First-principles data

1. bare TiN(100), F atom (in C4F6; bonded to C, and to Ti of the surface; one of 2 alike) of reacted octafluorocyclobutane (split into C4F6 (on Ti) and 2 × F (on Ti)), coverage 0.86 per nm²: r2SCAN on r2SCAN+rVV10 geometries (remark: other products may be lower) Bader charge of F (ground state) -0.69 e, Bader charge of F (with the core hole, counting its charge) -0.01 e, adsorbate's gain of Bader electrons with the core hole (which overstates the charge transfer) 0.62
2. OH-terminated α-cristobalite SiO$_{2}$(101) bearing 4.9 single Si–OH groups per square nanometer, O atom (in C4H12NO3Si; bonded to 2 O) of the adsorbed product of the step O-SiMe2(NMe2)* + O3 → O-SiMe2(NMeCH2-OOOH)* (earlier: SiMe2(NMe2)2 binds at O-H and loses NMe2 as HNMe2), θ = 0.61 nm⁻²: r2SCAN ΔSCF on r2SCAN+rVV10 geometries (remark: its lab check passed, but had no case like this; the product may have lower forms) initial-state part of the O 1s shift (relative to the substrate's own line) 3.34 eV
3. SiH$_{2}$I(ads) → SiH$_{2}$(ads) + I(ads) on Si-terminated tetragonal WSi$_{2}$(112): harmonic transition-state theory on rev-vdW-DF2 (remark: this method missed its lab check on barriers; no saddle, as the path falls straight to the products) log10 of the forward rate constant in s⁻¹ (200 °C) 10.8, log10 of the forward rate constant in s⁻¹ (300 °C) 11.0, log10 of the forward rate constant in s⁻¹ (400 °C) 11.1, log10 of the backward rate constant in s⁻¹ (300 °C, per site at unit coverages) 6.3
4. gas-phase dissociative electron attachment e⁻ + TaCl4(NHtBu) → TaCl4 + NHtBu⁻: ωB97M-V//ωB97X-D3(BJ) (remark: not checked against measurements) thermochemical threshold energy at 0 K 2.65 eV
5. gas-phase reaction WCl2 → WCl + Cl: ωB97M-V//PBE0-D3(BJ) (remark: a ground state's spin is unsure) bond dissociation enthalpy at 298 K 440.4 kJ/mol, Gibbs energy of reaction at 298 K and 1 bar 407 kJ/mol, Gibbs energy of reaction at 500 K and 1 bar 383 kJ/mol, Gibbs energy of reaction at 700 K and 1 bar 359 kJ/mol
6. reaction CF$_{3}$SO$_{3}$H(g) + e⁻ → CF$_{3}$SO$_{3}$⁺(g, rearranged) + H⁻(g) + e⁻, parent molecule: trifluoromethanesulfonic acid: r2SCAN-D4//ωB97X-D3(BJ) (remark: not checked against measurements) thermochemical threshold energy at 0 K 12.27 eV
7. RP-structured Sr$_{3}$Ti$_{2}$O$_{7}$, (001) film at +2% biaxial strain, space group Cmc21: PBEsol (remark: not checked against measurements; functionals give different space groups) lowest zone-center optical phonon (24-atom cell, no LO-TO splitting) 61 cm-1, highest zone-center optical phonon (24-atom cell, no LO-TO splitting) 781 cm-1
8. gaseous AsH(tBu)⁺, singlet, rearranged, cation of: (tert-butyl)hydridoarsenic: ωB97X-D3(BJ) shortest As-H distance 1.521 Å, shortest As-C distance 1.942 Å
9. cubic yttrium oxide (Ia$\bar{3}$), Pt atom occupying an Y lattice site, substitutional on Wyckoff letter d (multiplicity 24), surrounded by 6 oxygen atoms averaging 2.28 Å away: DD-RSH-CAM distance from the Pt atom to its nearest neighbour, O (charge 0) 2.03 Å, displacement of the Pt atom from the lattice site (charge 0) 0.15 Å, distance from the Pt atom to its nearest neighbour, O (charge -1) 2.00 Å, displacement of the Pt atom from the lattice site (charge -1) 0.84 Å, distance from the Pt atom to its nearest neighbour, O (charge -3) 2.02 Å, displacement of the Pt atom from the lattice site (charge -3) 1.32 Å
10. Cu interstitial in a-Ge$_{2}$As$_{3}$Se$_{5}$, q = +1 e, averaged over the simulation cells: r2SCAN (remark: not checked against measurements; a learned potential made the glass; the guest binds to a flaw of the glass in some cells) barrier to migrate 10 Å from its lowest site 0.93 eV
11. single Rh adatom on Rh(111) with a 3:1 Rh:W mixed surface layer: PBEsol (remark: the same calculation in r2SCAN+rVV10 missed its lab check on metal adatoms; the added element's arrangement is assumed) adsorption energy from the free atom (negative if bound) -5.931 eV
12. amorphous gallium zinc oxide with an atomic Ga:Zn ratio of 1:2, Zn atom (bonded to 4 O at 1.94 to 2.16 Å), pristine structure from quench run 1: LAK on r2SCAN geometries (remark: such values missed their lab check; a learned potential made the glass) quadrupole coupling C_Q of ⁶⁷Zn -12.3 MHz
13. Y-doped wurtzite GaN with Y on 8.33% of cation sites, (0001) thin film under +3% biaxial strain, one quasirandom Ga$_{44}$Y$_{4}$N$_{48}$ supercell: r2SCAN+rVV10 (remark: this method missed its lab check) optical permittivity perpendicular to c 5.85, optical permittivity along c 5.80
14. polar orthorhombic ZrO$_{2}$ (space group Pca2_1) with 12.5% of the cations replaced by Y and 12.5% by Nb, fully relaxed, one Zr$_{24}$Y$_{4}$Nb$_{4}$O$_{64}$ special quasirandom structure (SQS), single-domain, x_1 along the long axis and x_3 along P, with P referenced to fluorite: PBEsol (remark: not checked against measurements) elastic constant C44 76 GPa, elastic constant C55 74 GPa, elastic constant C66 111 GPa
15. amorphous indium zinc oxide with an atomic In:Zn ratio of 5:1, O atom (bonded to 3 In and 1 Zn; 1.85 Å from the defect) at interstitial H (charge +1; as a hydroxyl; nearest metals In at 2.4 Å, Zn at 2.5 Å, In at 2.6 Å, Zn at 2.9 Å and In at 3.2 Å): r2SCAN (remark: such values missed their lab check; a learned potential made the glass) quadrupole coupling C_Q of ¹⁷O 1.64 MHz, field-gradient asymmetry η 0.70
16. atomic N adsorbed on Ir(111), with a quarter layer of O in fcc hollows (2×2), θ = 0.98 nm⁻²: r2SCAN+rVV10 (remark: not checked against measurements) adsorption energy (negative if bound) -4.68 eV, adsorption energy (against half a free N2 molecule) 0.11 eV